DFT results

HSE12 predicts that a (100) slab of tetragonal BaFe$_2$Si$_2$ in I4/mmm (8.1 Å film) (remark: doubtful: it includes the strain energy of another functional's geometry) has an E$_{surf}$ of -0.93 J m-2.
HISS predicts that monoclinic Au$_{10}$NbV in C2/m (remark: not the ground state) has a calculated VBM–CBM gap of 0.00 eV.
DFT-PBEsol predicts that In$_\text{i}$[0] in monoclinic As$_5$BGa$_2$In$_2$ in Cm (50-atom cell) (remark: doubtful) has a total magnetization of the cell of 0.322 μ_B and a largest local magnetic moment (spin contribution) of 0.016 μ_B.
DFT-r2SCAN predicts that a (010) slab of monoclinic RhSi$_2$Y$_2$ in C2/m (6.3 Å film) has an E$_{surf}$ of 1.78 J m-2.
DFT-r2SCAN predicts that rhombohedral O$_9$Pb$_3$Sc$_4$ in R$\bar{3}$m (remark: doubtful) has a m$_h$* (harmonic average over directions) of 1.765 m0.
OFR2 gives hexagonal Bi$_2$Ge$_3$O$_9$ in P6$_3$/m (remark: doubtful: it includes the strain energy of another functional's geometry) a ΔE$_f$ of -1.55 eV/atom.
OFR2 predicts that bismuth at the aluminum position in B8 AlAs (1-in-18 replacement) has a substitution energy E$_{sub}$ of 1.73 eV.
r²SCAN-L predicts that hexagonal Ag$_6$CaY$_2$ in P6/mmm has an average DOS within approximately ±0.4 eV of the Fermi level of 0.599 states/eV per atom.
PET-OMAD-S (machine-learned potential) gives a (100) slab of tetragonal NaRbS in P4/nmm (9.3 Å film) an E$_{surf}$ of 0.36 J m-2.
DFT (LDA) gives a (100) slab of tetragonal AsCu$_2$SbSr in P4/nmm (8.8 Å film) (remark: doubtful) an average DOS within approximately ±0.2 eV of the Fermi level of 0.496 states/eV per atom.
DFT-r2SCAN gives monoclinic Ga$_9$Ir$_2$Y$_3$ in C2/m an average DOS within approximately ±0.4 eV of the Fermi level of 0.240 states/eV per atom.
DFT-r2SCAN gives a (101) slab of tetragonal CuIr$_4$ in I4/m (12.8 Å film) an E$_{surf}$ of 2.96 J m-2.